{"compound": "gas-phase fragmentation of the FeS₂⁻ anion to S⁻ and neutral FeS", "method": "ωB97M-V//ωB97X-D3(BJ)", "remark": "not checked against measurements; unsure, as CCSD(T) disagrees", "ΔE of dissociation at 0 K [eV]": 4.16}
{"compound": "the gas-phase dissociation GeF4(thf)⁺ (in loosely held pieces) → GeF3(thf) + F⁺", "system": "thf: tetrahydrofuran", "method": "ωB97M-V//ωB97X-D3(BJ)", "remark": "not checked against measurements", "ΔE of dissociation at 0 K [eV]": 13.02}
{"compound": "gas-phase dissociation Pd(allyl)(OH)⁻ → Pd(allyl) + OH⁻", "method": "ωB97M-V//ωB97X-D3(BJ)", "remark": "not checked against measurements", "ΔE of dissociation at 0 K [eV]": 2.56}
{"compound": "gas-phase dissociation ZrCp⁺ → Zr + Cp⁺", "method": "ωB97M-V//ωB97X-D3(BJ)", "remark": "not checked against measurements; an atom's spin-orbit lowering may be too small", "ΔE of dissociation at 0 K [eV]": 6.96}